First-principles data

| compound | symmetry | functional | reflectance (450 nm) [%] | reflectance (550 nm) [%] | reflectance (633 nm) [%] | reflectance (650 nm) [%] |
|---|---|---|---|---|---|---|
| Y2ScGa9 | P4/mmm | DFT-r2SCAN | 70 | 72 | 69 | 69 |
| La3Ag2Zn2 | Immm | DFT-r2SCAN | 54 | 64 | 71 | 71 |
| LaMgN3 | P-1 | DFT-r2SCAN | 24 | 16 | 17 | 21 |
| LuCo2Ge2 | I4/mmm | DFT-r2SCAN | 45 | 42 | 47 | 48 |
| Ti3WC4 | I4/mmm | DFT-r2SCAN | 43 | 38 | 36 | 36 |
| Hf2Ti | Pnma | DFT-r2SCAN | 57 | 60 | 59 | 59 |
| Hf2Si | P-62m | DFT-r2SCAN | 44 | 59 | 60 | 60 |
| Y3RhAg2 | Cmmm | DFT-r2SCAN | 37 | 39 | 52 | 54 |
| LaAu2Ga3 | C2/m | DFT-r2SCAN | 54 | 56 | 59 | 59 |
| SrFe4Al8 | I4/mmm | DFT-r2SCAN | 52 | 48 | 49 | 50 |
| La4SnPTe2 | P2/m | r²SCAN+rVV10 | 34 | 32 | 29 | 30 |
| Sc4PtGeO | Cmcm | DFT-r2SCAN | 42 | 47 | 47 | 47 |